orthorhombic MgSe2 (space group Pnnm) by PET-OMAD-S (machine-learned potential) -> lowest Γ-point phonon frequency excluding acoustic modes (imaginary reported as negative) 33.59 cm⁻¹
NaDyS2 (space group R-3m) by TM -> net magnetic moment μ 1.25 Bohr magnetons per atom
cubic IrSn2 (space group Fm-3m) by RPA@r2SCAN -> formation energy per atom -0.33 eV atom⁻¹
monoclinic In5Ga (space group C2/m) by PBEsol -> density 7.320 g/cc, avg. NN distance r_NN 3.106 Å, lattice parameter along the a axis 5.910 Å, lattice parameter b 9.402 Å, cell length c 5.786 Å, conventional unit-cell parameter β 114.7 deg